Computed values

[r²SCAN with HSE06's shift] amorphous B61P22Ca17 oxide (remark: a learned potential made the glass): theoretical Tauc optical gap = 7.50 eV, refractive index at 633 nm = 1.567
[r²SCAN with HSE06's shift] melt-quenched amorphous Ge44Sb17Se39 (remark: a learned potential made the glass; this method failed a lab check: Tauc gap, between like materials): theoretical Tauc optical gap = 0.559 eV
[r²SCAN with HSE06's shift] melt-quenched amorphous SiZrSrMgOxNy (Si:Zr:Sr:Mg = 56:23:16:5, O:N = 46:54) (remark: a learned potential made the glass): theoretical Tauc optical gap = 3.73 eV, refractive index at 633 nm = 2.020
[r²SCAN with HSE06's shift] melt-quenched amorphous La0.51Al0.34Zr0.15O1.575 (remark: a learned potential made the glass): theoretical Tauc optical gap = 5.44 eV, refractive index at 633 nm = 1.976